{"compound": "potassium vanadium trioxide (KVO3)", "space_group": "Pbcm", "method": "r²SCAN", "formation energy [eV/atom]": -2.56, "lab value": "formation enthalpy -1170 kJ/mol, or -2.425 eV/atom (orthorhombic)"}
{"compound": "HfTiPt6", "space_group": "P4/mmm", "method": "PBEsol, at 300 K with vibrations", "finite-temperature volume V at 300 K (DFT-PBEsol, vibrations included) [Å³ per atom]": 15.46}
{"compound": "Mg3Sb2", "space_group": "P-3m1", "method": "r2SCAN, of the electrons alone, at long wavelengths", "real part of the refractive index": 3.360, "double refraction": 0.210}
{"compound": "rhombohedral perovskite caesium germanium chloride", "method": "HSE06", "calculated band-gap energy [eV]": 3.14}
{"compound": "SbAsTe3", "space_group": "P-3m1", "method": "optB86b-vdW", "density [g/cm3]": 6.25, "ΔE vs. competing phases [meV/atom]": 19}
{"compound": "RbLa2PaO6", "space_group": "P-3m1", "method": "r²SCAN", "density [g/cm3]": 6.91, "ΔE vs. competing phases [meV/atom]": 11, "atomisation energy per atom [eV/atom]": 6.71}
{"compound": "BiRhO3", "space_group": "Cmcm", "method": "r²SCAN", "net magnetization [μB per atom]": 0.00}
{"compound": "Zr2AlN MAX phase", "method": "r²SCAN", "formation energy [eV/atom]": -1.20}
{"compound": "Cs2KIrBr6", "space_group": "Fm-3m", "method": "HSE06", "calculated band-gap energy [eV]": 3.01}
{"compound": "La3AcO4F4", "space_group": "R3m", "method": "r²SCAN", "density [g/cm3]": 6.61, "ΔE vs. competing phases [meV/atom]": 6, "atomisation energy per atom [eV/atom]": 6.66}
{"compound": "KIn2", "space_group": "Imma", "method": "r²SCAN", "net magnetization [μB per atom]": 0.00}
{"compound": "SrPtGe", "space_group": "Pnma", "system": "compare: structure", "method": "RPBE against the same structure", "relative energy ΔE_RPBE with respect to the trial's reported lower-energy structure [meV/atom]": 129}
{"compound": "Zn4InGaO7", "space_group": "P6_3/mmc", "method": "an independent-particle absorption spectrum (r2SCAN+rVV10, shifted to HSE06's gap)", "double refraction for 589 nm light": 0.007, "refractive index at a wavelength of 589 nm": 1.99, "calculated absorption onset relative to the band gap [eV]": 0.05}
{"compound": "Mg2ZnBN3", "space_group": "P-6m2", "method": "r2SCAN+rVV10", "density [g/cm3]": 3.30, "ΔE vs. competing phases [meV/atom]": -11, "atomisation energy per atom [eV/atom]": 4.60}
{"compound": "Ba2ZnSi3", "space_group": "Imm2", "method": "r2SCAN+rVV10", "net magnetization [μB per atom]": 0.00}
{"compound": "Li6BaPd", "space_group": "Immm", "method": "r²SCAN", "density [g/cm3]": 2.50, "ΔE vs. competing phases [meV/atom]": 52, "atomisation energy per atom [eV/atom]": 2.05, "electronic density of states at the Fermi level N(E_F) [per eV per atom]": 0.50}
{"compound": "Sr2(CO3)(SeO3)", "space_group": "P21/m", "method": "PBEsol", "density [g/cm3]": 4.27}
{"compound": "Ba3Hg2", "space_group": "P4/mbm", "method": "r²SCAN", "density [g/cm3]": 6.45, "ΔE vs. competing phases [meV/atom]": 49, "atomisation energy per atom [eV/atom]": 1.86, "electronic density of states at the Fermi level N(E_F) [per eV per atom]": 1.38}
{"compound": "α-Bi2O3", "space_group": "P21/c", "method": "r²SCAN", "remark": "without LO-TO splitting", "top zone-centre optical mode [cm^-1]": 543}
{"compound": "Ag2Al3", "space_group": "P-3m1", "method": "r²SCAN", "formation energy [eV/atom]": 0.05}
{"compound": "KPO2F2", "space_group": "Pnma", "method": "r²SCAN", "calculated band-gap energy [eV]": 6.23}
{"compound": "titanium(IV) oxide (TiO2)", "space_group": "Pnma", "method": "r2SCAN, of the electrons alone, at long wavelengths", "real part of the refractive index": 2.585, "double refraction": 0.169, "lab value": "TiO2 (anatase, I41/amd): refractive index 2.5; TiO2 (phase not stated): size of the birefringence 0.287 (single crystal)"}
{"compound": "YGeSbO6", "space_group": "R3", "method": "HSE06", "volume [Å³ per atom]": 13.0}
{"compound": "CdSiAs2", "space_group": "Pna21", "method": "r2SCAN+rVV10", "density [g/cm3]": 5.08, "ΔE vs. competing phases [meV/atom]": -44, "atomisation energy per atom [eV/atom]": 3.25, "lab value": "CdSiAs2 (chalcopyrite, I-42d): density 5.12 g/cm³ (298 K, X-ray)"}